{"formula": "4H-carborundum", "sg": "#186", "case": "copper atom occupying a silicon lattice site, 4H polytype, charge -2, spin 1/2, on the hexagonal site of Si, about Cs symmetry, nucleus: C with 4 Si at 1.88 to 1.90 Å, 4.76 Å from the atom with the most spin, mean of 4 alike", "xc": "HSE06", "¹³C Fermi contact term a [MHz]": 3.09, "dipolar ¹³C hyperfine coupling constant T (A∥ = a_iso + 2T) [MHz]": 0.86, "net spin within the atom's Voronoi cell [electrons]": 0.007, "integrated p spin density inside the atomic PAW sphere [electrons]": 0.004}